We ran ωB97M-V//ωB97X-D3(BJ) on gaseous NbCl4(OSiMe3) (name: tetrachloro(trimethylsiloxo)niobium) and found that its niobium 4d content of the orbital containing the added electron in the relaxed negative ion is 68 %, its chlorine 3p content of the orbital containing the added electron in the relaxed negative ion is 26 %, its fraction of the excess-electron orbital not spanned by the occupied free-atom shells at the anion equilibrium geometry is 6 % and its excess-electron orbital RMS radius (optimised anion) is 1.6 Å.